Simulation summary

Crystal, System, Method, Remark, A_iso(²⁵Mg) [MHz], Anisotropic ²⁵Mg hyperfine coupling constant b (A∥ = a + 2b) [MHz]
MgO (magnesia), "Ge_Mg center, charge +1, spin 1/2, about Oh symmetry, nucleus: Mg with 6 O at 2.07 to 2.15 Å, 4.24 Å from the atom with the most spin, mean of 6 alike", r2SCAN on HSE06 geometries, this charge is never the stable one; the isotropic part lacks core polarization, -4.50, -0.38